{"compound": "RbClF", "space_group": "I4/mmm", "system": "on the lattice of CsClF", "method": "PBEsol", "static dielectric constant": 14.6}
{"compound": "Ca₂MgS₃", "space_group": "Immm", "method": "rev-vdW-DF2", "remark": "doubtful", "CBM effective mass [m₀]": 0.44}
{"compound": "LaNiPtGa", "space_group": "R3m", "method": "PBEsol", "DOS near EF (about ±0.2 eV) [states/eV per atom]": 0.608, "Hill-averaged shear modulus GH [GPa]": 33.42, "Young's modulus E in the Hill approximation [GPa]": 90.13, "elastic stiffness coefficient c11 [GPa]": 168.1, "elastic stiffness coefficient c12 [GPa]": 74.47, "elastic stiffness coefficient c13 [GPa]": 70.07}
{"compound": "Hf2ZrMoC4", "space_group": "Pmmm", "method": "PBEsol", "compression modulus [GPa]": 271}
{"compound": "TaVIr₂O₈", "space_group": "Immm", "system": "+0.5% biaxial strain in the (001) plane", "method": "AM05", "magnetic moment per atom [Bohr magnetons per atom]": 0.08}
{"compound": "Sr2TlInBrCl5", "space_group": "P1", "method": "r²SCAN", "remark": "doubtful: two programs disagree under PBEsol", "harmonic average of the effective mass of holes over crystal directions [m₀]": 3.583}
{"compound": "Sb2Ti4O11", "space_group": "C2/m", "method": "PBEsol", "⟨ε∞⟩": 6.818, "polarization-averaged long-wavelength refractive index": 2.611}
{"compound": "V3Cu2", "space_group": "I4/mmm", "method": "PBEsol", "DOS near EF (about ±0.2 eV) [states/eV per atom]": 0.733}
{"compound": "In₂GaAl₂P₅", "space_group": "I4̄m2", "method": "MACE-MPA-0 (machine-learned potential)", "compression modulus [GPa]": 83}
{"compound": "Gd₃GaO", "space_group": "Pm3̄m", "system": "-3.6% uniaxial strain along [001]", "method": "PBEsol", "remark": "not the ground state", "DOS near EF (about ±0.2 eV) [states/eV per atom]": 0.963, "spin polarization near the Fermi level [%]": -47.47, "maximum local spin moment [μ_B]": 6.901, "E(ε) − E(0) [meV per atom]": 14.63, "uniaxial stress σ (positive in tension) [GPa]": -6.554}
{"compound": "RaAlInTe4", "space_group": "I222", "system": "-1.2% uniaxial strain along [100]", "method": "HSEsol", "computed energy band gap [eV]": 1.84}
{"compound": "Ge₃SeTe₂", "space_group": "P3m1", "system": "+2.4% biaxial strain in the (0001) plane, other dimensions held", "method": "PBEsol+SOC", "computed energy band gap [eV]": 0.42}
{"compound": "AlZn₃", "space_group": "R3̄m", "system": "-3% biaxial strain in the (0001) plane", "method": "PET-OMat-S (machine-learned potential)", "E(ε) − E(0) [meV per atom]": 0.403, "average in-plane stress (tensile positive) [GPa]": 0.066}
{"compound": "HfIr", "space_group": "Pmma", "method": "PBEsol", "DOS near EF (about ±0.2 eV) [states/eV per atom]": 0.615, "average Fermi velocity [10⁵ m/s]": 5.801}
{"compound": "NaSbS", "space_group": "P2₁/m", "method": "PBEsol", "compression modulus [GPa]": 20}
{"compound": "MgLu₂Zn", "space_group": "P4/mmm", "system": "on the lattice of MgLa2Zn", "method": "HSE06", "computed energy band gap [eV]": 0.00}